Computed values

[mBEEF] K2Na2OSe [P4mm, no. 99], +1.6% biaxial strain parallel to (100): calculated minimum direct band gap = 2.473 eV
[TPSSh] zinc-blende SiGe, +1.2% biaxial strain parallel to (110): calculated minimum direct band gap = 2.374 eV, elastic strain energy = -0.575 meV atom⁻¹, average in-plane normal stress (+ tensile, − compressive) = 2.349 GPa